a Wulff-shaped particle of α-PbO2-type (Pbcn) GeO2, with water at a chemical potential of -1.0 eV from a free molecule's energy at 0 K, from bulk and surface energies alone / LDA on r2SCAN+rVV10 geometries (remark: the same calculation in r2SCAN+rVV10 missed its lab check; rough under about 2 nm) / equivalent sphere diameter below which it is more stable than the rutile (P42/mnm) phase (at that phase's density): 1.5 nm